DFT results

- Cu (No. 225), ordered substitutional alloy with Mg occupying 1/16 of the Cu sites, Cu15Mg (neutral, Im-3m), loaded in tension along [110] with the transverse and shear stresses relaxed: DFT (r2SCAN) distance between the Cu-Cu neighbours that the load stretches most (at 7.5% tensile strain) 2.748 Å, distance between the Cu-Cu neighbours that the load stretches most (at 8.1% tensile strain) 2.767 Å, distance between the Cu-Cu neighbours that the load stretches most (at 8.8% tensile strain) 2.788 Å, distance between the Cu-Cu neighbours that the load stretches most (at 10% tensile strain) 2.830 Å